* Rh(acac)(CO)2* → Rh(acac)(CO)* + CO* on Rh(111) with 11.4 Al per nm² preadsorbed, 1.57 nm² cell, acac: acetylacetonate: harmonic transition-state theory on optB88-vdW//rev-vdW-DF2 (remark: the same calculation in rev-vdW-DF2 missed its lab check on clean surfaces' barriers; the surface itself rearranges; a bond is so stretched that an adsorbate may be little more than its pieces; it may split as it lands; the layer has a lower arrangement that the search missed; the search may have missed a lower arrangement of the layer; may be too fast, as any rise to the separated fragments isn't counted) log10 of the forward rate constant in s⁻¹ (200 °C) 4.9, log10 of the forward rate constant in s⁻¹ (300 °C) 6.2, log10 of the forward rate constant in s⁻¹ (400 °C) 7.2
* the reaction Ru(C2H5)Cp(CO)2* → Ru(C2H5)(CO)2* + (Cp)* on Ru(0001) precovered with 5.0 C2H5 per nm², 1.59 nm² cell: harmonic transition-state theory on optB88-vdW//rev-vdW-DF2 (remark: the same calculation in rev-vdW-DF2 missed its lab check on clean surfaces' barriers; the layer rearranges into a higher form than its reference, and a lower one may exist; the search may have missed a lower arrangement of the layer; only an estimate, as no saddle converged; may be too fast, as any rise to the separated fragments isn't counted) log10 of the forward rate constant in s⁻¹ (200 °C) -2.7, log10 of the forward rate constant in s⁻¹ (300 °C) 0.6, log10 of the forward rate constant in s⁻¹ (400 °C) 3.0, log10 of the reaction probability per collision from the gas (300 °C, if the layer doesn't block it) -8.8
* the reaction MoOCl3* + H* → MoOCl2* + HCl* on Mo(110) precovered with 10.7 H per nm², 1.12 nm² cell: harmonic transition-state theory on optB88-vdW//rev-vdW-DF2 (remark: the same calculation in rev-vdW-DF2 missed its lab check on clean surfaces' barriers; it may split as it lands; the barrier may be too high, as the path starts above the reactants' lowest state; the path's real top is probably higher; only an estimate, as no saddle converged; may be too fast, as any rise to the separated fragments isn't counted) log10 of the forward rate constant in s⁻¹ (200 °C, per site at unit coverages) -9.0, log10 of the forward rate constant in s⁻¹ (300 °C, per site at unit coverages) -4.6, log10 of the forward rate constant in s⁻¹ (400 °C, per site at unit coverages) -1.5